DFT results

When C12H10Cl2ZnN2O4 (P-1) (on the lattice of C12H10Cl2HgN2O4) is calculated with r2SCAN+D3(BJ), the calculated electronic band gap is 2.9 eV.
When Ag2GaBSe4 (Aem2) is calculated with DFT (PBEsol), the ΔHf is -0.2 eV atom⁻¹.
We ran GLLB-SC on monoclinic Cu2SiSe3 (Cc, no. 9) and found that its calculated electronic band gap is 1.4 eV.
We ran HSE06 hybrid DFT on Cs2Li2RhO4 (Immm) and found that its calculated electronic band gap is 1.8 eV.